Computed values

According to r²SCAN+U, YCoB$_2$O$_6$ [No. 2] has a ΔE$_f$ of -2.65 eV atom⁻¹.
According to DFT-r2SCAN, Ag$_2$AlSn$_3$Ge$_3$ [No. 194] has a ΔE$_f$ of 0.27 eV atom⁻¹.
According to r²SCAN+U, NiAs-type MgO has a ΔE$_f$ of -2.89 eV atom⁻¹. Experiment gives MgO (Fm-3m) a formation enthalpy of -601.7 kJ/mol (298 K, coarse-crystalline).
At the DFT-r2SCAN level, YSi$_5$ [No. 164] shows a ΔE$_f$ of -0.29 eV atom⁻¹.
According to DFT-r2SCAN, PBrO$_4$ [No. 82] has a ΔE$_f$ of -1.05 eV atom⁻¹.
At the DFT-r2SCAN level, Zr$_2$Ni$_6$Al$_5$ [No. 200] shows a ΔE$_f$ of -0.63 eV atom⁻¹.
At the r²SCAN+rVV10 level, Si$_2$Sb$_3$ [No. 15] shows a ΔE$_f$ of 0.05 eV atom⁻¹.
At the DFT-r2SCAN level, Ba2SmMgN3 [Cm] shows a ΔE$_f$ of -0.92 eV atom⁻¹.
According to r²SCAN+rVV10, Na$_2$Si$_2$O$_5$·10H$_2$O [No. 5] (no spin) has a ΔE$_f$ of -1.44 eV atom⁻¹.
According to r²SCAN+U, NiCrO$_3$ [No. 2] has a ΔE$_f$ of -1.71 eV atom⁻¹.
At the DFT-r2SCAN level, In$_5$Ge$_3$ [No. 11] shows a ΔE$_f$ of 0.02 eV atom⁻¹.
According to r²SCAN+U, V$_3$O$_4$F$_2$ [No. 31] has a ΔE$_f$ of -2.71 eV atom⁻¹.